DFT results

crystal & symmetry & method & result \\
\hline
SrCuRuO5 & C2/c & r²SCAN+U & EFG tensor eigenvalue Vzz for Sr 9.20 ×10²¹ V/m²; EFG asymmetry parameter η at the Sr site 0.12; Sr quadrupolar coupling constant CQ (absolute value) 67.8 MHz; highest NQR transition frequency for Sr 11.3 MHz; EFG tensor eigenvalue Vzz for Cu -13.2 ×10²¹ V/m²; EFG asymmetry parameter η at the Cu site 0.03 \\
KTlTcBr6 & P-31c & r²SCAN+rVV10 & EFG tensor eigenvalue Vzz for K 1.13 ×10²¹ V/m²; EFG asymmetry parameter η at the K site 0.00; K quadrupolar coupling constant CQ (absolute value) 1.65 MHz; highest NQR transition frequency for K 0.824 MHz; EFG tensor eigenvalue Vzz for Tl 4.58 ×10²¹ V/m²; EFG asymmetry parameter η at the Tl site 0.00 \\
SrIn2Ga2 & I4/mmm & r2SCAN & EFG tensor eigenvalue Vzz for Sr 1.79 ×10²¹ V/m²; EFG asymmetry parameter η at the Sr site 0.00; Sr quadrupolar coupling constant CQ (absolute value) 13.2 MHz; highest NQR transition frequency for Sr 2.19 MHz; EFG tensor eigenvalue Vzz for In -9.43 ×10²¹ V/m²; EFG asymmetry parameter η at the In site 0.00 \\
V8Ga2P & C2/m & r2SCAN & EFG tensor eigenvalue Vzz for Ga 2.26 ×10²¹ V/m²; EFG asymmetry parameter η at the Ga site 0.45; Ga quadrupolar coupling constant CQ (absolute value) 9.33 MHz; highest NQR transition frequency for Ga 4.82 MHz; EFG tensor eigenvalue Vzz for P -2.23 ×10²¹ V/m²; EFG asymmetry parameter η at the P site 0.96 \\
Ni15AlSn4 & P4/mmm & r2SCAN & EFG tensor eigenvalue Vzz for Al 0.02 ×10²¹ V/m² \\
NiCu3 & C2/m & r2SCAN & EFG tensor eigenvalue Vzz for Ni 0.60 ×10²¹ V/m²; EFG asymmetry parameter η at the Ni site 0.64; Ni quadrupolar coupling constant CQ (absolute value) 2.33 MHz; highest NQR transition frequency for Ni 1.24 MHz \\
TaMoRh6 & P4/mmm & r2SCAN & EFG tensor eigenvalue Vzz for Ta -1.24 ×10²¹ V/m²; EFG asymmetry parameter η at the Ta site 0.00; Ta quadrupolar coupling constant CQ (absolute value) 95.3 MHz; highest NQR transition frequency for Ta 20.4 MHz; EFG tensor eigenvalue Vzz for Mo 0.73 ×10²¹ V/m²; EFG asymmetry parameter η at the Mo site 0.00 \\
HfBeSi & P63/mmc & r2SCAN & EFG tensor eigenvalue Vzz for Hf -3.59 ×10²¹ V/m²; EFG asymmetry parameter η at the Hf site 0.00; Hf quadrupolar coupling constant CQ (absolute value) 292 MHz; highest NQR transition frequency for Hf 62.6 MHz; EFG tensor eigenvalue Vzz for Be -0.06 ×10²¹ V/m²; EFG asymmetry parameter η at the Be site 0.00 \\
Li2CrSnF6 & P1 & r²SCAN+U & EFG tensor eigenvalue Vzz for Cr -2.16 ×10²¹ V/m²; EFG asymmetry parameter η at the Cr site 0.86; Cr quadrupolar coupling constant CQ (absolute value) 7.83 MHz; highest NQR transition frequency for Cr 4.37 MHz; EFG tensor eigenvalue Vzz for Sn -19.7 ×10²¹ V/m²; EFG asymmetry parameter η at the Sn site 0.25 \\
C18H12Br2F4N2 & P-1 & r²SCAN+rVV10 & EFG tensor eigenvalue Vzz for N -9.11 ×10²¹ V/m²; EFG asymmetry parameter η at the N site 0.21; N quadrupolar coupling constant CQ (absolute value) 4.50 MHz; highest NQR transition frequency for N 3.62 MHz; EFG tensor eigenvalue Vzz for Br 85.5 ×10²¹ V/m²; EFG asymmetry parameter η at the Br site 0.08 \\
BiGaSeO6 & P-31c & r2SCAN & EFG tensor eigenvalue Vzz for Bi -12.0 ×10²¹ V/m²; EFG asymmetry parameter η at the Bi site 0.00; Bi quadrupolar coupling constant CQ (absolute value) 123 MHz; highest NQR transition frequency for Bi 20.5 MHz; EFG tensor eigenvalue Vzz for Ga 2.98 ×10²¹ V/m²; EFG asymmetry parameter η at the Ga site 0.00 \\
Eu2Os2Si2B & C2/m & r2SCAN & EFG tensor eigenvalue Vzz for Eu -5.29 ×10²¹ V/m²; EFG asymmetry parameter η at the Eu site 0.19; Eu quadrupolar coupling constant CQ (absolute value) 116 MHz; highest NQR transition frequency for Eu 34.4 MHz; EFG tensor eigenvalue Vzz for Si 4.47 ×10²¹ V/m²; EFG asymmetry parameter η at the Si site 0.74 \\